First-principles data

Calculations on rock-salt cadmium sulfide (Fm$\bar{3}$m) with HSE06 hybrid DFT yield a high-frequency dielectric constant of 7.39, a lowest zone-center optical phonon frequency of 127 cm-1 and a max. Gamma-point phonon frequency (incl. LO/TO splitting) of 270 cm-1. Experiment gives CdS (P63mc) an electronic permittivity of 5.2.